DFT results

Compound, Space group, System, Functional, Average surface energy of the two slab faces [J/m²], Mean surface stress (f_xx + f_yy)/2 (tension positive) [N/m]
NbTiO4, Cm, "(001) surface, terminated by a half-occupied layer of Ti over O", DFT (r2SCAN), 1.28, -0.5
Ba7SrPd3, Cm, "(11-1) surface, ending in 2 Ba over 2 Pd and, on the other side, ending in 2 Ba over Pd, 2 Ba and Sr", r2SCAN+rVV10, 0.46, 0.1